Formula, Case, Theory, Remark, Result
reaction Ru(Me-amd)2* → Ru(CH3NC(CH3)NCH2)(Me-amd)* + H* on Ru/Si-terminated CsCl-type RuSi(110), "Me-amd: N,N'-dimethylacetamidinate", harmonic transition-state theory on rev-vdW-DF2, "this method missed its lab check on barriers; the barrier may be far too high, as the path may not begin at the reactant's lowest pose", "log10 of the forward rate constant in s⁻¹ at 200 °C 0.9; log10 of the forward rate constant in s⁻¹ at 300 °C 3.1; log10 of the forward rate constant in s⁻¹ at 400 °C 4.7; log10 of the reverse rate coefficient in s⁻¹ per surface site at 300 °C, for unit coverages of the reacting species 6.6"
surface reaction MoO2Cl2(ads) + Al(ads) → MoO2Cl(ads) + AlCl(ads) on Mo(110), -, harmonic transition-state theory on RPBE//rev-vdW-DF2, "the barrier may be too low, as DFT didn't follow the whole path", "log₁₀(k_1/s⁻¹), forward step, per site with θ = 1 for each adsorbed reactant, T = 200 °C 4.7; log₁₀(k_1/s⁻¹), forward step, per site with θ = 1 for each adsorbed reactant, T = 300 °C 6.1; log₁₀(k_1/s⁻¹), forward step, per site with θ = 1 for each adsorbed reactant, T = 400 °C 7.1; log10 of the reverse rate coefficient in s⁻¹ per surface site at 300 °C, for unit coverages of the reacting species 0.4"
reaction Ru(tmm)(CO)2* → Ru(CO)2* + tmm* on Al-terminated RuAl(100), tmm: trimethylenemethane, harmonic transition-state theory on r²SCAN+rVV10//rev-vdW-DF2, the same calculation in rev-vdW-DF2 missed its lab check on barriers; a bond is so stretched that an adsorbate may be little more than its pieces, log10 of the forward rate constant in s⁻¹ at 200 °C 9.7; log10 of the forward rate constant in s⁻¹ at 300 °C 10.4; log10 of the forward rate constant in s⁻¹ at 400 °C 10.8
reaction H2O* + I* → HI* + OH* on Al-terminated θ-CuAl2(001), -, harmonic transition-state theory on RPBE//rev-vdW-DF2, -, "log₁₀(k_1/s⁻¹), forward step, per site with θ = 1 for each adsorbed reactant, T = 200 °C 4.9; log₁₀(k_1/s⁻¹), forward step, per site with θ = 1 for each adsorbed reactant, T = 300 °C 6.2; log₁₀(k_1/s⁻¹), forward step, per site with θ = 1 for each adsorbed reactant, T = 400 °C 7.1; log10 of the reverse rate coefficient in s⁻¹ per surface site at 300 °C, for unit coverages of the reacting species 9.7"
CHCCHCHC* → CCHCHC* + CH* on the Si-terminated C49-TiSi2(021) surface (a < c < b), -, harmonic transition-state theory on r²SCAN+rVV10//rev-vdW-DF2, "the same calculation in rev-vdW-DF2 missed its lab check on barriers; the barrier may be too low, as DFT didn't follow the whole path", "log10 of the forward rate constant in s⁻¹ at 200 °C -3.2; log10 of the forward rate constant in s⁻¹ at 300 °C -0.3; log10 of the forward rate constant in s⁻¹ at 400 °C 1.8; log10 of the reverse rate coefficient in s⁻¹ per surface site at 300 °C, for unit coverages of the reacting species -4.2"
reaction HCl* + O* → OH* + Cl* on Ni/Si-terminated NiSi(010) (axes b < a < c), -, harmonic transition-state theory on r²SCAN+rVV10//rev-vdW-DF2, the same calculation in rev-vdW-DF2 missed its lab check on barriers, "log₁₀(k_1/s⁻¹), forward step, per site with θ = 1 for each adsorbed reactant, T = 200 °C 11.6; log₁₀(k_1/s⁻¹), forward step, per site with θ = 1 for each adsorbed reactant, T = 300 °C 11.5; log₁₀(k_1/s⁻¹), forward step, per site with θ = 1 for each adsorbed reactant, T = 400 °C 11.5; log10 of the reverse rate coefficient in s⁻¹ per surface site at 300 °C, for unit coverages of the reacting species 1.9"
elementary step CH2CCH* + * → CHCCH* + H* on W(110), -, harmonic transition-state theory on optB88-vdW//rev-vdW-DF2, the same calculation in rev-vdW-DF2 missed its lab check on barriers, "log10 of the forward rate constant in s⁻¹ at 200 °C 3.6; log10 of the forward rate constant in s⁻¹ at 300 °C 5.2; log10 of the forward rate constant in s⁻¹ at 400 °C 6.4; log10 of the reverse rate coefficient in s⁻¹ per surface site at 300 °C, for unit coverages of the reacting species 3.3"
the reaction AlH2(hfac)* → AlH(hfac)* + H* on Ru(0001), hfac: hexafluoroacetylacetonate, harmonic transition-state theory on r²SCAN+rVV10//rev-vdW-DF2, the same calculation in rev-vdW-DF2 missed its lab check on barriers, "log10 of the forward rate constant in s⁻¹ at 200 °C 12.7; log10 of the forward rate constant in s⁻¹ at 300 °C 12.7; log10 of the forward rate constant in s⁻¹ at 400 °C 12.7; log10 of the reverse rate coefficient in s⁻¹ per surface site at 300 °C, for unit coverages of the reacting species 10.1; base-10 logarithm of the reactive sticking coefficient at 300 °C 0.0"